Computed values

HLE16 predicts that LaAgO<sub>3</sub> (Ama2, orthorhombic) has a hole mass (harmonic mean over directions) of 3.321 m_e.
DFT-r2SCAN gives Sn<sub>6</sub>Si<sub>3</sub>Ge (R3m, rhombohedral) a volume of 29.1 Å³ per atom.
DFT-r2SCAN gives Hf<sub>2</sub>GaSi<sub>3</sub> (R-3m, rhombohedral) a density of states within about 0.2 eV of the Fermi level of 0.466 states/eV per atom, a Drude plasma energy (mean over directions) of 5.459 eV, a Drude plasma energy (in the basal plane) of 5.749 eV, a Drude plasma energy (along c) of 4.827 eV, a resistivity times mean free path, ρλ (mean over directions) of 10.88 10⁻¹⁶ Ω m² and a resistivity times mean free path, ρλ (in the basal plane) of 9.986 10⁻¹⁶ Ω m².
rVV10 predicts that Ta<sub>2</sub>MoIr (Fm-3m, cubic) (remark: without LO-TO splitting) has a top optical phonon of 224 cm⁻¹.
DFT-PBEsol predicts that Lu<sub>2</sub>Rh<sub>3</sub>Ge (R-3m, rhombohedral) has a bulk modulus of 164 GPa.
DFT-PBEsol gives Hf3W3Ge2Si (P-62m) (on the lattice of Ti3W3Ge2Si) a lowest optical phonon at the zone centre (negative if imaginary) of 105.9 cm⁻¹.
DFT-r2SCAN predicts that Ca2GeO4 (Pbam) (on the lattice of Ca2SnO4) has a mean distance to the nearest neighbour of 2.073 Å and a mean distance from the Ge site to its 6 nearest neighbours of 2.019 Å.
DFT-r2SCAN gives Pb<sub>3</sub>HgSe<sub>4</sub> (P4/mmm, tetragonal) a density of 8.396 g/cm³, a mean distance to the nearest neighbour of 2.942 Å, a lattice constant a of 4.320 Å, a lattice constant c of 12.06 Å and a mean distance from the Hg site to its 6 nearest neighbours of 2.996 Å.
DFT-r2SCAN predicts that Hf<sub>3</sub>ZrCN<sub>3</sub> (Pm-3m, cubic) (remark: without LO-TO splitting) has a top optical phonon of 571 cm⁻¹.
GW (G₀W₀@r2SCAN) predicts that Co<sub>4</sub>P<sub>4</sub>SeS<sub>3</sub> (R3, rhombohedral) (under biaxial strain of +1.2% in the (10-10) plane) has a calculated band gap of 1.72 eV.
DFT-HSE06 gives Rb2SrIn (P4/mmm) an elastic constant C44 of 3.86 GPa, a Poisson's ratio (Hill average) of 0.331, a longitudinal speed of sound in a polycrystal of 1.889 km/s, a transverse speed of sound in a polycrystal of 0.950 km/s and an elastic Debye temperature of 82.12 K.
r2SCAN+rVV10 gives IrMnTe<sub>4</sub> (P2/m, monoclinic) a volume of 25.4 Å³ per atom.
WC predicts that AgRhS<sub>2</sub> (R-3m, rhombohedral) has a mean electron mass of 0.28 electron masses.
DFT-PBEsol gives SnSiGe<sub>2</sub> (P-4m2, tetragonal) ((001) in-plane biaxial strain of -2.25%, no out-of-plane cell relaxation) an energy relative to the unstrained cell of 12.50 meV/atom and a mean in-plane stress, positive in tension of -3.729 GPa.
GAM gives InGa<sub>2</sub>N<sub>3</sub> (Imm2, orthorhombic) (under biaxial strain of -1% in the (100) plane) an energy relative to the unstrained cell of 2.860 meV/atom and a mean in-plane stress, positive in tension of -3.158 GPa.
HSE12 predicts that YNiGe<sub>2</sub> (R-3m, rhombohedral) has a volume of 17.5 Å³ per atom.